{"compound": "manganese in aluminum at 600 K", "method": "r²SCAN", "free energy of segregation to grain boundaries [eV]": -0.087, "segregation energy at the deepest site [eV]": -0.162, "volume added per dissolved atom [Å³]": -4.15}
{"compound": "aluminum in silver at 450 K", "method": "r²SCAN", "free energy of segregation to grain boundaries [eV]": -0.137, "segregation energy at the deepest site [eV]": -0.236, "volume added per dissolved atom [Å³]": -2.46}
{"compound": "Zr in Cu at 800 K", "method": "r²SCAN", "free energy of segregation to grain boundaries [eV]": -1.00, "segregation energy at the deepest site [eV]": -1.22, "volume added per dissolved atom [Å³]": 11.8}